Calculated properties

clean (0001) facet of Ru, reaction Hf(NMe2)4 → C8H23HfN4* + H* (by C-H scission; Hf(NMe2)4 = tetrakis(dimethylamido)hafnium) at a full inhibitor layer of butyltrihydroxysilane (bound by Si(nBu)(OH)3 → SiC4H11O3* + ½ H2; 5.1 per nm²), less one molecule per cell,, 1.57 nm² supercell, gas pressure 10 Pa by transition-state theory on optB88-vdW//r2SCAN+rVV10 (remark: not checked against measurements; from a constrained structure, not a true saddle; the final products' energy is unknown; the reference layer relaxed to a lower form; with estimated vibrations) → log10 of the net rate per site in s⁻¹, ignoring competing reactions (150 °C) -28.0, log10 of the net rate per site in s⁻¹, ignoring competing reactions (250 °C) -23.9, log10 of the net rate per site in s⁻¹, ignoring competing reactions (350 °C) -21.1
amorphous HfO2 with 6.7 OH per 100 Å² of surface, reaction O-[C3H9Si]* + Hf(OtBu)4 → O-Hf(OtBu)3* + [C3H9Si]OtBu (Hf(OtBu)4 = tetrakis(tert-butoxo)hafnium) at a full inhibitor layer of (dimethylamino)trimethylsilane (bound by SiMe3(NMe2) + H* → SiC3H9* + C2H7N; 2.5 per nm²), 1.19 nm² supercell, gas pressure 10 Pa by transition-state theory on ωB97M-V//r2SCAN+rVV10 (remark: not checked against measurements; crowded by its periodic images; one patch of a glass that a learned potential made; with estimated vibrations) → log10 of the net rate per site in s⁻¹, ignoring competing reactions (150 °C) -15.4, log10 of the net rate per site in s⁻¹, ignoring competing reactions (250 °C) -13.7, log10 of the net rate per site in s⁻¹, ignoring competing reactions (350 °C) -12.6
bare TiN(100), reaction [C6H5O3P]H* + Ru(EtCp)2 → [C6H5O3P]Ru(EtCp)* + EtCpH (Ru(EtCp)2 = bis(ethylcyclopentadienyl)ruthenium) at a full inhibitor layer of phenylphosphonic acid (bound by PhPO3H2 → PC6H6O3* + ½ H2; 4.5 per nm²), 1.78 nm² cell, gas at 10 Pa by transition-state theory on r2SCAN+rVV10 (remark: not checked against measurements; from a constrained structure, not a true saddle; its electronic state is in doubt; the final products' energy is unknown; with estimated vibrations) → log10 of the net rate per site in s⁻¹, ignoring competing reactions (150 °C) -76.2, log10 of the net rate per site in s⁻¹, ignoring competing reactions (250 °C) -61.8, log10 of the net rate per site in s⁻¹, ignoring competing reactions (350 °C) -52.0
NH2/NH-terminated amorphous Si3N4 (4.3 NH2/nm², 4.3 NH/nm²), reaction N-H* + HfCl4 → N-HfCl3* + HCl at a full inhibitor layer of octylphosphonic acid (bound by OctPO3H2 + NH2* → PC8H18O3* + NH3; 4.3 per nm²), less one molecule per cell,, 1.16 nm² supercell, gas pressure 10 Pa by transition-state theory on rev-vdW-DF2//r2SCAN+rVV10 (remark: not checked against measurements; its edge-sharing tetrahedra may be unusually reactive; one patch of a glass that a learned potential made; the reference layer relaxed to a lower form; the slab has a lower form; with estimated vibrations) → log10 of the net rate per site in s⁻¹, ignoring competing reactions (150 °C) -18.3, log10 of the net rate per site in s⁻¹, ignoring competing reactions (250 °C) -15.1, log10 of the net rate per site in s⁻¹, ignoring competing reactions (350 °C) -13.0
clean (110) facet of W, reaction C3H7O* → C3H6O + H* at a full inhibitor layer of isopropanol (bound by iPrOH → C3H7O* + ½ H2; 4.0 per nm²), supercell area of 1.48 nm² by transition-state theory on r2SCAN+rVV10 (remark: this method missed its lab check on layers' densities and losses; the loss may only thin the layer; with estimated vibrations) → log10 of the net rate per site in s⁻¹, ignoring competing reactions (150 °C) -1.2, log10 of the net rate per site in s⁻¹, ignoring competing reactions (250 °C) 2.3, log10 of the net rate per site in s⁻¹, ignoring competing reactions (350 °C) 4.5, log10 of the net rate per site in s⁻¹, ignoring competing reactions (450 °C) 6.2
amorphous SiO2 with 4.1 OH per nm², reaction O-H* + Ru(acac)3 → O-Ru(acac)2* + Hacac (Ru(acac)3 = tris(acetylacetonato)ruthenium) at a full inhibitor layer of acetic acid (bound by AcOH + OH* → C2H3O2* + H2O; 3.4 per nm²), less one molecule per cell,, 1.45 nm² cell, gas at 10 Pa by transition-state theory on optB88-vdW//r2SCAN+rVV10 (remark: not checked against measurements; crowded by its periodic images; from a constrained structure, not a true saddle; one patch of a glass that a learned potential made; the slab has a lower form; the top may be a constrained point on the way into the layer; with estimated vibrations) → log10 of the net rate per site in s⁻¹, ignoring competing reactions (150 °C) -9.3, log10 of the net rate per site in s⁻¹, ignoring competing reactions (250 °C) -6.4, log10 of the net rate per site in s⁻¹, ignoring competing reactions (350 °C) -6.1
clean (111) facet of Cu, reaction HfCp2Me2 → Hf(C5H5)2Me* + Me* (HfCp2Me2 = bis(cyclopentadienyl)dimethylhafnium) at a full inhibitor layer of 3-hexyne (bound by hexyne → C6H9* + ½ H2; 2.7 per nm²), 1.48 nm² supercell, gas pressure 10 Pa by transition-state theory on rev-vdW-DF2//r2SCAN+rVV10 (remark: not checked against measurements; a product has no bond to the surface, and might desorb; from a constrained structure, not a true saddle; the inhibitors move aside, over an unknown barrier; the product can fall back, so it assumes a further step that takes 1 s; with estimated vibrations) → log10 of the net rate per site in s⁻¹, ignoring competing reactions (150 °C) -27.6, log10 of the net rate per site in s⁻¹, ignoring competing reactions (250 °C) -25.0, log10 of the net rate per site in s⁻¹, ignoring competing reactions (350 °C) -23.3
H/4H-SiC(0001) (one H on every first-layer Si), reaction Si-H* + Hf(NEtMe)4 → Si-NEtMe* + HfH(NEtMe)3 (Hf(NEtMe)4 = tetrakis(ethylmethylamido)hafnium), 1.56 nm² supercell, gas pressure 10 Pa by transition-state theory on optB88-vdW//r2SCAN+rVV10 (remark: r2SCAN+rVV10 missed its lab check on sticking probabilities; a lower path may exist; on the hexagonally stacked one of this polytype's two terraces; with estimated vibrations) → log10 of the net rate per site in s⁻¹, ignoring competing reactions (150 °C) -28.2, log10 of the net rate per site in s⁻¹, ignoring competing reactions (250 °C) -23.7, log10 of the net rate per site in s⁻¹, ignoring competing reactions (350 °C) -20.7, log10 of the net rate per site in s⁻¹, ignoring competing reactions (450 °C) -18.5
Si(100)-(2×1), with one OH and one H on each dimer, and every OH on the same side of the row, reaction Si-H* + Hf(NEtMe)4 → Si-Hf(NEtMe)3* + HNEtMe (Hf(NEtMe)4 = tetrakis(ethylmethylamido)hafnium), 1.18 nm² cell, gas at 10 Pa by transition-state theory on r2SCAN+rVV10 (remark: this method missed its lab check on sticking probabilities; crowded by its periodic images; with estimated vibrations) → log10 of the net rate per site in s⁻¹, ignoring competing reactions (150 °C) -2.9, log10 of the net rate per site in s⁻¹, ignoring competing reactions (250 °C) -3.3, log10 of the net rate per site in s⁻¹, ignoring competing reactions (350 °C) -3.6, log10 of the net rate per site in s⁻¹, ignoring competing reactions (450 °C) -3.8
bare Mo(110), reaction MoF6 → MoF4* + F* + F* at a full inhibitor layer of acetic acid (bound by AcOH → C2H3O* + O* + ½ H2; 3.9 per nm²), 1.54 nm² cell, gas at 10 Pa by transition-state theory on r2SCAN+rVV10 (remark: not checked against measurements; the adsorbed precursor is ionized, so this holds only at about one per cell; the product can fall back, so it assumes a further step that takes 1 s; with estimated vibrations) → log10 of the net rate per site in s⁻¹, ignoring competing reactions (250 °C) 4.2, log10 of the net rate per site in s⁻¹, ignoring competing reactions (400 °C) 3.0, log10 of the net rate per site in s⁻¹, ignoring competing reactions (550 °C) 0.3
bare cubic TaN(100), distorted, reaction HfCp(NMe2)3 → Hf(C5H5)(NMe2)2* + NMe2* (HfCp(NMe2)3 = (cyclopentadienyl)tris(dimethylamido)hafnium), 1.54 nm² cell, gas at 10 Pa by transition-state theory on rev-vdW-DF2//r2SCAN+rVV10 (remark: this method missed its lab check on sticking probabilities; a structure isn't fully relaxed; includes a rearrangement of the surface; its electronic state is in doubt; the ideal slab's distortion is peculiar to this cell) → log10 of the net rate per site in s⁻¹, ignoring competing reactions (150 °C) 4.1, log10 of the net rate per site in s⁻¹, ignoring competing reactions (250 °C) 4.1, log10 of the net rate per site in s⁻¹, ignoring competing reactions (350 °C) 4.0, log10 of the net rate per site in s⁻¹, ignoring competing reactions (450 °C) 3.5